Calculated properties

We ran rev-vdW-DF2 on solid Ti(hmds)(C5H5)Cl2 (molecular solid crystallizing in P-1, primitive cell containing 2 formula units) and found that its Ti-Cl bond length (avg.) is 2.283 Å, its Ti-N bond length (avg.) is 1.895 Å, its Ti-C bond length (avg.) is 2.393 Å, its closest intermolecular C···C contact is 3.22 Å, its shortest intermolecular d(Cl···H) is 2.80 Å and its closest intermolecular H···H contact is 2.23 Å.
We ran rev-vdW-DF2 on solid Ti(C10H11)Cl3 (C10H11 has SMILES c1cc2c([cH-]1)C1CCC2C1) (molecular crystal, space group Pca21, 4 formula units per primitive cell) and found that its Ti-Cl bond length (avg.) is 2.246 Å, its Ti-C bond length (avg.) is 2.358 Å, its shortest intermolecular d(Cl···H) is 2.60 Å, its closest intermolecular H···H contact is 2.31 Å, its shortest intermolecular d(Cl···C) is 3.53 Å and its shortest intermolecular d(Ti···C) is 4.12 Å.